First-principles data

At the hybrid DFT (HSE06) level, Zr-site W (WZr) in baddeleyite (zirconia) (charge -1, spin 3/2, about C1 symmetry, nucleus: O with 3 Zr at 2.14 to 2.25 Å and 1 W at 2.15 Å, 2.15 Å from the atom with the most spin) shows an isotropic ¹⁷O hyperfine constant A_iso of 1.40 MHz, an anisotropic ¹⁷O hyperfine coupling constant b (A∥ = a + 2b) of 1.26 MHz, a ¹⁷O quadrupolar coupling constant C_Q of -1.71 MHz, a nuclear quadrupole coupling asymmetry η of 0.31, an integrated spin magnetization in the atom's Voronoi volume of 0.077 electrons and a PAW-sphere s spin population of the atom of -0.001 electrons. At the r²SCAN on HSE06 geometries level, Ti-site Ru (RuTi) in rutile titanium dioxide (P4₂/mnm) (charge -1, spin 1/2, about D2h symmetry, nucleus: O with 3 Ti at 1.93 to 2.01 Å, 4.08 Å from the atom with the most spin, mean of 8 alike) (remark: in a test radical the isotropic part was over 25% off the all-electron value) shows an isotropic ¹⁷O hyperfine constant A_iso of -0.51 MHz and an anisotropic ¹⁷O hyperfine coupling constant b (A∥ = a + 2b) of -0.41 MHz. According to r²SCAN on HSE06 geometries, Si-site Ir (IrSi) in α-quartz silica (P3₂21) (charge -1, spin 1, about C2 symmetry, nucleus: O with 1 Si at 1.60 Å and 1 Ir at 1.95 Å, 1.95 Å from the atom with the most spin, mean of 2 alike) (remark: in a test radical the isotropic part was over 25% off the all-electron value) has an isotropic ¹⁷O hyperfine constant A_iso of -9.98 MHz and an anisotropic ¹⁷O hyperfine coupling constant b (A∥ = a + 2b) of -11.3 MHz. At the hybrid DFT (HSE06) level, the Sn–Li complex (Sn_Hf–Liᵢ) in monoclinic hafnium oxide (charge 0, spin 1/2, about C1 symmetry, nucleus: O with 3 Hf at 2.11 to 2.24 Å and 1 Sn at 2.20 Å, 2.2 Å from the atom with the most spin) (remark: this charge is never the stable one) shows an isotropic ¹⁷O hyperfine constant A_iso of -68.4 MHz, an anisotropic ¹⁷O hyperfine coupling constant b (A∥ = a + 2b) of -7.87 MHz, a ¹⁷O quadrupolar coupling constant C_Q of -1.76 MHz, a nuclear quadrupole coupling asymmetry η of 0.27, an integrated spin magnetization in the atom's Voronoi volume of 0.061 electrons and a PAW-sphere s spin population of the atom of 0.007 electrons. According to hybrid DFT (HSE06), Ga on Ge's site in rutile GeO2 (P42/mnm) (charge 0, spin 1/2, about Cs symmetry, nucleus: O with 3 Ge at 1.89 to 1.90 Å, 2.64 Å from the atom with the most spin, mean of 2 alike) has an isotropic ¹⁷O hyperfine constant A_iso of -4.03 MHz, an anisotropic ¹⁷O hyperfine coupling constant b (A∥ = a + 2b) of -5.88 MHz, a ¹⁷O quadrupolar coupling constant C_Q of 7.63 MHz, a nuclear quadrupole coupling asymmetry η of 0.18, an integrated spin magnetization in the atom's Voronoi volume of 0.030 electrons and a PAW-sphere s spin population of the atom of 0.001 electrons. At the r²SCAN on HSE06 geometries level, B on Mg's site next to B on Mg's site in MgO (Fm-3m) (charge -1, spin 1/2, about C2v symmetry, nucleus: O with 1 B at 1.44 Å and 4 Mg at 1.97 to 2.23 Å, 1.44 Å from the atom with the most spin, mean of 2 alike) (remark: in a test radical the isotropic part was over 25% off the all-electron value) shows an isotropic ¹⁷O hyperfine constant A_iso of -8.28 MHz and an anisotropic ¹⁷O hyperfine coupling constant b (A∥ = a + 2b) of -6.89 MHz. According to hybrid DFT (HSE06), the F–Si complex (FO–SiHf) in ordered Hf₀.₅Zr₀.₅O₂ (Pc) (polar orthorhombic phase, Hf and Zr in alternate (001) planes, charge 0, spin 1/2, on the O site with 2 Hf and 1 Zr at a mean 2.11 Å, about C1 symmetry, nucleus: O with 1 Si at 1.68 Å, 1 Hf at 2.17 Å and 1 Zr at 2.37 Å, 1.68 Å from the atom with the most spin) (remark: this charge is never the stable one) has an isotropic ¹⁷O hyperfine constant A_iso of -78.2 MHz, an anisotropic ¹⁷O hyperfine coupling constant b (A∥ = a + 2b) of -10.9 MHz, a ¹⁷O quadrupolar coupling constant C_Q of -3.81 MHz, a nuclear quadrupole coupling asymmetry η of 0.79, an integrated spin magnetization in the atom's Voronoi volume of 0.070 electrons and a PAW-sphere s spin population of the atom of 0.009 electrons. According to PBEsol on HSE06 geometries, the Ca–Si complex (CaAl–SiAl) in corundum (alumina) (charge -1, spin 1/2, about C1 symmetry, nucleus: O with 3 Al at 1.79 to 1.93 Å, 2.29 Å from the atom with the most spin) (remark: this charge is never the stable one) has an isotropic ¹⁷O hyperfine constant A_iso of -121 MHz, an anisotropic ¹⁷O hyperfine coupling constant b (A∥ = a + 2b) of -14.1 MHz, a ¹⁷O quadrupolar coupling constant C_Q of 2.22 MHz and an integrated spin magnetization in the atom's Voronoi volume of 0.105 electrons. At the PBEsol on HSE06 geometries level, the Li–Li complex (LiGa–LiGa) in monoclinic gallium oxide (charge -1, spin 1/2, on the Ga site with 4 O at a mean 1.84 Å and the Ga site with 4 O at a mean 1.84 Å, about C2 symmetry, nucleus: O with 2 Ga at 1.84 to 1.94 Å and 1 Li at 1.91 Å, with the most spin, mean of 2 alike) shows an isotropic ¹⁷O hyperfine constant A_iso of -62.9 MHz, an anisotropic ¹⁷O hyperfine coupling constant b (A∥ = a + 2b) of -71.0 MHz, a ¹⁷O quadrupolar coupling constant C_Q of 5.63 MHz and an integrated spin magnetization in the atom's Voronoi volume of 0.454 electrons. According to DD-PBE0 on HSE06 geometries, Sn-site Ni (NiSn) in rutile tin dioxide (charge -2, spin 1, about D2h symmetry, nucleus: O with 2 Sn at 2.01 Å and 1 Ni at 2.08 Å, 2.08 Å from the atom with the most spin, mean of 2 alike) has an isotropic ¹⁷O hyperfine constant A_iso of -27.7 MHz, an anisotropic ¹⁷O hyperfine coupling constant b (A∥ = a + 2b) of -2.98 MHz, a ¹⁷O quadrupolar coupling constant C_Q of 6.49 MHz and an integrated spin magnetization in the atom's Voronoi volume of 0.028 electrons. At the r²SCAN on HSE06 geometries level, Ti on Hf's site in HfSiO4 (I41/amd) (charge -2, spin 1, about Cs symmetry, nucleus: O with 1 Si at 1.59 Å, 1 Hf at 2.00 Å and 1 Ti at 2.71 Å, 2.71 Å from the atom with the most spin) (remark: in a test radical the isotropic part was over 25% off the all-electron value) shows an isotropic ¹⁷O hyperfine constant A_iso of -17.4 MHz and an anisotropic ¹⁷O hyperfine coupling constant b (A∥ = a + 2b) of -1.48 MHz. At the r²SCAN on HSE06 geometries level, Ti-site Ag (AgTi) in tetragonal strontium titanate (charge 0, spin 1/2, about C1 symmetry, nucleus: O with 1 Ti at 1.85 Å, 1 Ag at 2.11 Å and 2 Sr at 2.58 to 2.64 Å, 2.11 Å from the atom with the most spin) (remark: this charge is never the stable one; some of the distortion may be the host's own; in a test radical the isotropic part was over 25% off the all-electron value) shows an isotropic ¹⁷O hyperfine constant A_iso of -85.8 MHz and an anisotropic ¹⁷O hyperfine coupling constant b (A∥ = a + 2b) of -29.8 MHz. At the DD-PBE0 on HSE06 geometries level, the Zr–H complex (Zr_Y–Hᵢ) in cubic yttrium oxide (Ia3̄) (charge -1, spin 1/2, on the Y site with 6 O at a mean 2.28 Å, about C1 symmetry, nucleus: O with 1 Zr at 2.17 Å and 3 Y at 2.25 to 2.32 Å, 2.17 Å from the atom with the most spin) shows an isotropic ¹⁷O hyperfine constant A_iso of -7.07 MHz, an anisotropic ¹⁷O hyperfine coupling constant b (A∥ = a + 2b) of -3.39 MHz, a ¹⁷O quadrupolar coupling constant C_Q of -0.81 MHz and an integrated spin magnetization in the atom's Voronoi volume of 0.057 electrons. According to hybrid DFT (HSE06), the Hf–vacancy complex (HfLa–VLa) in A-type lanthanum oxide (charge +1, spin 1/2, about C1 symmetry, nucleus: O with 4 La at 2.41 to 2.68 Å, 3.61 Å from the atom with the most spin) (remark: a lower, rearranged state exists) has an isotropic ¹⁷O hyperfine constant A_iso of -2.97 MHz, an anisotropic ¹⁷O hyperfine coupling constant b (A∥ = a + 2b) of -2.97 MHz, a ¹⁷O quadrupolar coupling constant C_Q of -1.57 MHz, a nuclear quadrupole coupling asymmetry η of 0.18, an integrated spin magnetization in the atom's Voronoi volume of 0.016 electrons and a p-projected spin magnetization within the atom's PAW sphere of 0.015 electrons.